r2SCAN+U predicts that VW$_2$O$_6$ (#136) has a formation energy of -2.22 eV/atom.